Simulation summary

When an O vacancy with added 2 H near the interface of amorphous Al2O3 on amorphous In3GaZn2O8 (2.6 Å into the amorphous In3GaZn2O8 from interface 1) is calculated with hybrid DFT (HSE06) (remark: one site in one model; the defect moves or rebonds away from this site; a lower structure may be missing; the passivant doesn't stay bonded at the defect; an unsure charge correction; not checked against measurements), the binding energy (positive if bound) relative to 2 separate atoms of interstitial H 5.3 Å into the amorphous In3GaZn2O8, Fermi level at the VBM of amorphous In3GaZn2O8 is -1.86 eV and the binding energy (positive if bound) relative to 2 separate atoms of interstitial H 5.3 Å into the amorphous In3GaZn2O8, Fermi level at mid-gap of amorphous In3GaZn2O8 is -1.86 eV.